{"compound": "FrNa₂AsSe₄", "space_group": "I4̄2m", "system": "on the lattice of FrNa2AsS4", "method": "r2SCAN", "average nearest-neighbour interatomic distance [angstrom]": 2.572, "Se-site bond distance averaged over the first neighbor shell [angstrom]": 2.298}
{"compound": "Sn₆S₂Se₃Te", "space_group": "P2/m", "system": "on the lattice of Pb6S2Se3Te", "method": "r2SCAN", "average nearest-neighbour interatomic distance [angstrom]": 3.048, "mean distance between the tin site and the 6 closest atoms [angstrom]": 3.086}
{"compound": "WAuSe4", "space_group": "P2/m", "system": "on the lattice of CrAuSe4", "method": "r2SCAN", "average nearest-neighbour interatomic distance [angstrom]": 2.511, "mean distance between the tungsten site and the 6 closest atoms [angstrom]": 2.541}
{"compound": "Heusler TaNi₂Al", "system": "on the lattice of TaNi2Ga", "method": "PBEsol", "average nearest-neighbour interatomic distance [angstrom]": 2.557, "mean distance between the aluminum site and the 8 closest atoms [angstrom]": 2.557}